According to DFT-LDA, the hafnium copper germanide HfCuGe [P63/mmc, #194] has a density of electronic states g(E) within roughly 0.2 eV on either side of the Fermi level of 0.358 states/eV per atom.

At the DFT (r2SCAN) level, the calcium platinum phosphide Ca2PtP [Amm2, #38] shows a density of electronic states g(E) within roughly 0.2 eV on either side of the Fermi level of 0.578 states/eV per atom, an average Fermi velocity of 2.965 10⁵ m/s, an intraband plasma frequency ω_p (isotropic average) of 2.791 eV and an orientationally averaged ρλ figure of merit of 23.84 10⁻¹⁶ Ω m².

At the r2SCAN+SOC level, Ag4SnIn [P4/mmm] shows a density of electronic states g(E) within roughly 0.2 eV on either side of the Fermi level of 0.255 states/eV per atom.

According to hybrid DFT (HSE06), the aluminum boride Al2B [P-3m1, #164] has a density of electronic states g(E) within roughly 0.2 eV on either side of the Fermi level of 0.226 states/eV per atom.

According to DFT (PBEsol), the Ti-Mo-Cu compound TiMoCu [P4/nmm, #129] ((100) in-plane biaxial strain of +1.5%, no out-of-plane cell relaxation) has a density of electronic states g(E) within roughly 0.2 eV on either side of the Fermi level of 0.540 states/eV per atom, an intraband plasma frequency ω_p (isotropic average) of 4.505 eV, an orientationally averaged ρλ figure of merit of 11.43 10⁻¹⁶ Ω m², a ΔE vs. the undeformed cell of 8.372 meV/atom and an avg. in-plane stress (+ = tension) of 6.016 GPa.

At the SCAN level, rock-salt InP [Fm-3m, #225] (ε_biax = +1% in the (110) plane) shows a density of electronic states g(E) within roughly 0.2 eV on either side of the Fermi level of 0.515 states/eV per atom and an average Fermi velocity of 7.147 10⁵ m/s.

At the vdW-DF3-opt1 level, the niobium hafnium boride NbHfB2 [Amm2, #38] shows a density of electronic states g(E) within roughly 0.2 eV on either side of the Fermi level of 0.353 states/eV per atom and an average Fermi velocity of 5.037 10⁵ m/s.

At the optB88-vdW level, the Y-Sc-Pd-Cu compound YScPdCu [Amm2, #38] shows a density of electronic states g(E) within roughly 0.2 eV on either side of the Fermi level of 0.730 states/eV per atom and an average Fermi velocity of 3.591 10⁵ m/s.